Computed values

amorphous HfO2 surface with OH at an areal density of 6.7 nm⁻², surface Hf atom (bonded to 6 O, and to O of the adsorbate; 3.2 Å below the adsorbate-free surface's top heavy atom) beside reacted HCOOH (split into CHO2 (on Hf) and H (on O)), coverage 0.84 × 10¹⁴ cm⁻²; r2SCAN ΔSCF on r2SCAN+rVV10 geometries (remark: its lab check passed, but had no case like this; one small patch, and a learned potential made the glass; other products may be lower; less sure for a transition metal in a compound); core-level Hf 4f7/2 binding-energy shift (relative to the substrate's own line): 0.20 eV; initial-state part of the Hf 4f7/2 shift (relative to the substrate's own line): 0.11 eV; final-state (screening) part of the Hf 4f7/2 shift (relative to the substrate's own line): 0.09 eV
the reaction Al(Me-amd)(CH3)2* → Al(Me-amd)(CH3)* + CH3* on Ni(111), Me-amd: N,N'-dimethylacetamidinate; harmonic transition-state theory on RPBE//rev-vdW-DF2 (remark: the reactant is unbound in this method, so this means little); log10 of the forward rate constant in s⁻¹ (200 °C): 10.2; log10 of the forward rate constant in s⁻¹ (300 °C): 10.6; log10 of the forward rate constant in s⁻¹ (400 °C): 10.9
CH2C adsorbed on the N/Ti-terminated TiN(100) surface; r2SCAN+rVV10//rev-vdW-DF2 (remark: the same calculation in rev-vdW-DF2 missed its lab check); formation energy (against CH4(g) and H2(g)): 3.50 eV
adsorbate-free Ir(111), surface Ir atom (bonded to 9 Ir, and to N of the adsorbate; 0.1 Å above the adsorbate-free surface's top heavy atom; one of 3 alike) beside intact adsorbed NH, coverage 0.98 × 10¹⁴ cm⁻²; PBEsol ΔSCF on r2SCAN+rVV10 geometries; core-level Ir 4f7/2 binding energy (from the Fermi level, calibrated to one measured line): 60.61 eV; core-level Ir 4f7/2 binding-energy shift (relative to the substrate's own line): -0.20 eV